{"compound": "RuRh5", "space_group": "P2/m", "method": "HSE", "density of states within about 0.4 eV of the Fermi level [states/eV per atom]": 0.837}
{"compound": "Pt5S3Se5Te2", "space_group": "P3m1", "system": "-3% biaxial (0001) strain at constant perpendicular cell length", "method": "HSEsol", "density of states within about 0.4 eV of the Fermi level [states/eV per atom]": 0.159}
{"compound": "IrRhPt4Al6", "space_group": "I4/mmm", "method": "HISS", "density of states within about 0.4 eV of the Fermi level [states/eV per atom]": 0.226}
{"compound": "InSn2Te3", "space_group": "C2/m", "method": "r²SCAN+SOC", "density of states within about 0.4 eV of the Fermi level [states/eV per atom]": 0.343}
{"compound": "Cd2Cu4S3Se3", "space_group": "P3m1", "method": "r²SCAN", "density of states within about 0.4 eV of the Fermi level [states/eV per atom]": 0.711}
{"compound": "triiron tetraselenide (Fe3Se4)", "space_group": "Fd-3m", "system": "at 5 GPa", "method": "HSE", "remark": "doubtful: the cell isn't fully relaxed", "density of states within about 0.4 eV of the Fermi level [states/eV per atom]": 0.283, "spin polarisation near the Fermi level [%]": 57.32, "largest spin moment on one atom [μB]": 3.851, "experiment": "Fe3Se4 (monoclinic, pseudo NiAs type, C2/m) at ambient pressure: ordered moment = 2.27 μB (powder, for Fe, 4.2 K, Fe(2) site, 4(i), neutron diffraction)"}
{"compound": "Sc4HfTiIn6", "space_group": "I4/mmm", "method": "LDA", "density of states within about 0.4 eV of the Fermi level [states/eV per atom]": 0.911, "largest spin moment on one atom [μB]": 0.008}
{"compound": "Zr8Pt2AgAu", "space_group": "I4/mmm", "method": "LDA", "density of states within about 0.4 eV of the Fermi level [states/eV per atom]": 0.672}
{"compound": "In4Al2N5Sb", "space_group": "P3m1", "method": "mTASK", "remark": "doubtful", "density of states within about 0.4 eV of the Fermi level [states/eV per atom]": 0.109}
{"compound": "ordered Hf0.25Zr0.75Ag2", "space_group": "Immm", "system": "same cell size and shape as HfZr3Pd8", "method": "r²SCAN", "density of states within about 0.4 eV of the Fermi level [states/eV per atom]": 0.448}
{"compound": "Hf3C", "space_group": "Immm", "method": "r²SCAN", "density of states within about 0.4 eV of the Fermi level [states/eV per atom]": 0.693, "highest zone-centre vibration of the computed cell [cm⁻¹]": 601.1}
{"compound": "SrCdCu4O6", "space_group": "Pmm2", "method": "r²SCAN+D3(BJ)", "density of states within about 0.4 eV of the Fermi level [states/eV per atom]": 0.289}
{"compound": "Mg3Hf2ZrPd6", "space_group": "Immm", "method": "HSE", "density of states within about 0.4 eV of the Fermi level [states/eV per atom]": 0.488}
{"compound": "tin(II) telluride (SnTe)", "space_group": "P3m1", "method": "rVV10", "density of states within about 0.4 eV of the Fermi level [states/eV per atom]": 0.141, "highest zone-centre vibration of the computed cell [cm⁻¹]": 137.3}
{"compound": "Nb10MnRe", "space_group": "I4/mmm", "method": "PBEsol+SOC", "density of states within about 0.4 eV of the Fermi level [states/eV per atom]": 0.986}
{"compound": "Nb4Rh4Sn3Sb", "space_group": "P-43m", "system": "under biaxial strain of -0.5% in the (111) plane", "method": "r²SCAN", "density of states within about 0.4 eV of the Fermi level [states/eV per atom]": 0.872, "energy relative to the unstrained cell [meV/atom]": 0.784, "mean in-plane stress, positive in tension [GPa]": -1.317}